First-principles data

compound  symmetry  case  method  result
HgN$_6$  P2$_1$/c, No. 14  -1.5% biaxial strain in the (100) plane  rev-vdW-DF2  harmonic mean of the directional hole effective masses 2.357 m_e; E$_{strain}$ 0.454 meV/atom; average in-plane normal stress (+ tensile, − compressive) -0.173 GPa
SrInAlS4  P4/nbm  -  GGA-PBEsol  harmonic mean of the directional hole effective masses 1.037 m_e; G$_{VRH}$ 19.86 GPa; Young's modulus E in the Hill approximation 50.44 GPa; C11 60.99 GPa; C12 18.67 GPa